Na2(BF4)F [P2/c] by r²SCAN => formation energy -2.99 eV per atom
As1 Cl5 Mn4 [Imma] by r2SCAN+U+rVV10 => formation energy -1.15 eV per atom
CrSiS3 [Cmce] by GGA-PBE => formation energy -0.63 eV per atom
Be12 La1 Os1 [Fm$\bar{3}$c] by r2SCAN+rVV10 => formation energy 0.02 eV per atom